Task: estimate the r2SCAN result for the (0001) face of hexagonal NaGaSiO<sub>4</sub> in P6<sub>3</sub> (remark: may be polar).
Answer: γ<sub>surf</sub> 1.4 J m-2